First-principles data

Crystal & Space group & Case & Method & Calculated lowest direct band-gap energy E$_{dir}$ [eV] & measured \\
\hline
Cu$_{2}$O & No. 224 & - & HSE06+D3(BJ) & 2.061 & band gap 2.17 eV (0 K) \\
Ga$_{2}$AlP$_{3}$ & No. 119 & - & HSE06@PBE & 2.506 & - \\
BaScBO$_{3}$F$_{2}$ & No. 190 & - & PBEsol0 & 8.132 & - \\
Ga5AlP3As3 & Pmm2 & -2% uniaxial strain along [001] & revPBE & 1.274 & - \\
alpha-GeTe & R3m & +0.8% biaxial strain in the (11-20) plane & WC & 0.590 & - \\
Pb$_{2}$Sc$_{2}$Se$_{5}$ & No. 164 & - & HSE06 & 1.515 & - \\
Ge$_{2}$N$_{2}$O & No. 36 & uniaxial strain ∥ [001]: +2.4%, transverse dimensions constant & PBEsol & 2.491 & - \\
Sc$_{2}$InN$_{3}$ & No. 139 & (001) plane strained biaxially by -1.5%, remaining dimensions unchanged & PBE & 0.529 & - \\
GaTaO$_{4}$ & No. 141 & - & PBE0@PBE & 6.474 & - \\
Cd$_{2}$Mg$_{3}$Se$_{2}$Te$_{3}$ & No. 8 & - & r2SCAN & 1.891 & - \\
AgBiSeCl2 & #63 & - & HSE06@PBE & 2.162 & - \\
Al$_{6}$PAs$_{5}$ & No. 8 & - & HSE06 & 2.515 & - \\
GeSi5 & Pmma & -2.4% uniaxial strain along [010], other dimensions held & WC & 0.288 & - \\
PbSi$_{4}$C$_{5}$ & No. 82 & - & PBE & 2.367 & - \\
BPO4 & P1 & - & LDA & 5.561 & - \\
rhombohedral perovskite KNbO$_{3}$ & - & uniaxial strain ∥ [11$\bar{2}$0]: -2.4%, transverse dimensions constant & LDA & 2.978 & - \\
In$_{3}$BP$_{4}$ & No. 215 & - & GW (G₀W₀@PBE) & 1.391 & - \\
Li2AgAs & Cmcm & on the lattice of Li2AgSb & PBEsol & 0.385 & - \\
SrZnSe2 & P3m1 & at 0.5 GPa & PBE & 1.103 & - \\
Li$_{5}$PS$_{4}$Cl$_{2}$ & No. 38 & uniaxially strained by +1.5% along [010] & LDA & 2.689 & - \\
MgCd$_{2}$O$_{3}$ & No. 156 & pressure: 16 GPa & HSE06@PBE & 1.542 & - \\
Cu$_{4}$TiS$_{4}$ & No. 121 & - & HSE03 & 2.554 & - \\
Mg4TeSe3 & R3m & - & LDA & 1.324 & - \\
LaLuAl$_{2}$O$_{6}$ & No. 121 & - & PBEsol0 & 6.031 & - \\